Task: estimate the rev-vdW-DF2 result for Si3H [P-3m1] (ε_biax = +2% in the (0001) plane, all other strains zero).
Answer: energy relative to the unstrained cell 8.280 meV/atom and mean in-plane stress, positive in tension 3.587 GPa

Task: estimate the r2SCAN+D3(BJ) result for AuAl [Cmmm].
Answer: volume 16.4 Å³/atom

Q: What does DFT-r2SCAN give for TiNb4CN4 [C2/m] ([100] axis strained uniaxially by +2%)?
A: The calculated band gap is 0.00 eV.

Task: estimate the DFT-PBEsol result for ScRh6C2Se2 [Pm] (biaxially strained by +3% in the (010) plane).
Answer: longest distance from Sc to its first shell of neighbours 2.532 Å and strain normal to the (010) plane -3.586 %

Q: What does DFT-PBE give for YSc3AlN5 [Cm] (+0.5% biaxial strain in the (010) plane)?
A: The calculated smallest direct gap is 0.899 eV.

Q: What does DFT-r2SCAN give for Co2IrAg [Pmm2]?
A: The density of states within about 0.2 eV of the Fermi level is 0.653 states/eV per atom, the mean Fermi velocity is 3.458 10⁵ m/s, the spin polarisation near the Fermi level is -39.49 % and the largest spin moment on one atom is 2.049 μB.

Task: estimate the CHGNet 0.3.0 (machine-learned potential) result for Hf2MoTiO8 [P-42m].
Answer: elastic constant C11 358.1 GPa, elastic constant C12 173.8 GPa, elastic constant C13 160.6 GPa, elastic constant C33 370.4 GPa and elastic constant C44 -13.42 GPa

Task: estimate the DFT-PBE result for ZrV3Si4 [Pm] (in the ZrTi3Si4 lattice).
Answer: calculated band gap 0.00 eV

Task: estimate the HSEsol result for a nanosheet of Bi2ScIn3Sb2Te12 (remark: doubtful).
Answer: electron affinity 5.08 eV

Task: estimate the DFT (LDA) result for HfZr3O8 [Pm].
Answer: calculated smallest direct gap 4.327 eV

Q: What does LAK give for GaAlO3 [R3c]?
A: The mean electron mass is 0.34 m_e.

Q: What does rev-vdW-DF2 give for CdSiP2 [R3m]?
A: The volume is 22.1 Å³/atom.